DFT-r2SCAN gives trigonal erbium oxysulphide (No. 164) a shear elastic modulus of 76 GPa and a Young's modulus of 193 GPa. r2SCAN+rVV10 gives full-Heusler Ru<sub>2</sub>TiGe a shear elastic modulus of 137 GPa and a Young's modulus of 349 GPa.